Simulation summary

In1 Ir1 Li2 (F-43m, no. 216) by HSE12 -> calculated VBM–CBM gap 0.0 eV
Ba1 Ge1 Pt1 Zn2 (I4mm, no. 107) by HSEsol -> volume 21 Å³ per atom
2H-VTe2 by rVV10 -> wavenumber of the lowest-lying optical phonon at the Brillouin zone centre (negative if imaginary) 21.27 cm-1
Al2 Ga1 Ni1 Sr2 (P-6m2, no. 187), on the lattice of Sr2PdAl2Ga by GGA-PBEsol -> density of states within about 0.2 eV of the Fermi energy 0.730 states/eV per atom
Na3 Nb1 O9 Ta2 (Cmmm, no. 65) by HSE -> enthalpy of formation -2.7 eV/atom
In2S2Se (I41md) by PET-OMAD-S (machine-learned potential) -> GH 10.97 GPa, polycrystalline Young's modulus (Hill) 27.49 GPa, elastic modulus C11 36.61 GPa, elastic modulus C12 11.86 GPa, elastic modulus C13 9.22 GPa, elastic modulus C33 33.68 GPa
CuZnBi (F-43m) by r²SCAN -> enthalpy of formation 0.1 eV/atom
Al1 Ba1 O1 Sr2 (P4/mmm, no. 123) by optB86b-vdW -> density of states within about 0.2 eV of the Fermi energy 0.831 states/eV per atom